{"compound": "Pbca ZrO2 with 3.12% Ca cation-site substitution, 1.56% compensating O-site vacancies and 1.56% uncompensated O-site vacancies", "system": "zero stress, one Zr31CaO62 special quasirandom structure (SQS)", "method": "LDA", "remark": "not checked against measurements", "energy referenced to the polar Pca21 structure [meV per formula unit]": -11.0}
{"compound": "Hf0.5Zr0.5O2 in the tetragonal P42/nmc phase with 12.5% aluminum and 12.5% tantalum substitution on the cation sublattice", "system": "zero stress, one Hf12Zr12Al4Ta4O64 special quasirandom structure (SQS)", "method": "GGA-PBEsol", "remark": "the same calculation in r2SCAN+rVV10 missed its lab check; the tetragonal cell is distorted, and is tetragonal only on average", "energy referenced to the polar Pca21 structure [meV per formula unit]": -8.1}
{"compound": "monoclinic (P21/c) HfO2 with Y on 3.12% of the cation sites and F on 1.56% of the anion sites", "system": "stress-free, one quasi-random Hf31YO63F cell", "method": "GGA-PBEsol", "remark": "not checked against measurements", "energy referenced to the polar Pca21 structure [meV per formula unit]": -57.4}
{"compound": "O-deficient, Ga-doped monoclinic Hf0.5Zr0.5O2 (P21/c), 6.25% of cation sites holding Ga and 1.56% of O sites empty for charge neutrality", "system": "zero stress, one Hf15Zr15Ga2O63 special quasirandom structure (SQS)", "method": "GGA-PBEsol", "remark": "not checked against measurements", "energy referenced to the polar Pca21 structure [meV per formula unit]": -50.5}
{"compound": "tetragonal (P42/nmc) ZrO2 with Mn on 3.12% of the cation sites and compensating vacancies on 1.56% of the O sites", "system": "stress-free, one quasi-random Zr31MnO63 cell", "method": "r²SCAN", "remark": "the same calculation in r2SCAN+rVV10 missed its lab check", "energy referenced to the polar Pca21 structure [meV per formula unit]": 22.1}
{"compound": "O-deficient, Ni-doped monoclinic HfO2 (P21/c), 9.38% of cation sites holding Ni and 4.69% of O sites empty for charge neutrality", "system": "zero stress, one Hf29Ni3O61 special quasirandom structure (SQS)", "method": "LDA", "remark": "not checked against measurements", "energy referenced to the polar Pca21 structure [meV per formula unit]": -32.1}
{"compound": "antipolar orthorhombic (Pbca) HfO2 with Al on 6.25% of the cation sites, Y on 6.25% of the cation sites and compensating vacancies on 3.12% of the O sites", "system": "stress-free, one quasi-random Hf28Al2Y2O62 cell", "method": "GGA-PBEsol", "remark": "not checked against measurements; the polar phase is strongly distorted", "energy referenced to the polar Pca21 structure [meV per formula unit]": -12.1}
{"compound": "monoclinic (P21/c) HfO2 with Be on 3.12% of the cation sites and compensating vacancies on 1.56% of the O sites", "system": "stress-free, one quasi-random Hf31BeO63 cell", "method": "HSE06 on r²SCAN+rVV10 geometries", "remark": "not checked against measurements", "energy referenced to the polar Pca21 structure [meV per formula unit]": -72.0}
{"compound": "tetragonal ZrO2 (P42/nmc) whose cation sites are 6.25% Y and 6.25% Gd and whose O sites are 3.12% vacant for charge compensation", "system": "zero stress, one Zr28Y2Gd2O62 special quasirandom structure (SQS)", "method": "HSE06 on r²SCAN+rVV10 geometries", "remark": "the same calculation in r2SCAN+rVV10 missed its lab check; a more distorted form of the stress-free polar phase is lower", "energy referenced to the polar Pca21 structure [meV per formula unit]": -45.7}
{"compound": "Ti-doped antipolar orthorhombic Pbca Hf0.5Zr0.5O2 with 18.8% of the cation sites occupied by Ti", "system": "zero stress, one Hf13Zr13Ti6O64 special quasirandom structure (SQS)", "method": "r²SCAN+rVV10", "remark": "not checked against measurements", "energy referenced to the polar Pca21 structure [meV per formula unit]": -6.7}
{"compound": "ZrO2 in the tetragonal P42/nmc phase with 12.5% indium and 12.5% tantalum substitution on the cation sublattice", "system": "zero stress, one Zr24In4Ta4O64 special quasirandom structure (SQS)", "method": "r²SCAN", "remark": "the same calculation in r2SCAN+rVV10 missed its lab check; the tetragonal cell has distorted in this method", "energy referenced to the polar Pca21 structure [meV per formula unit]": 22.9}
{"compound": "(Gd, Ta) co-doped monoclinic Hf0.5Zr0.5O2 (P21/c) with 6.25% Gd and 6.25% Ta on the cation sites", "system": "zero stress, one Hf14Zr14Gd2Ta2O64 special quasirandom structure (SQS)", "method": "r²SCAN+rVV10", "remark": "not checked against measurements", "energy referenced to the polar Pca21 structure [meV per formula unit]": -29.7}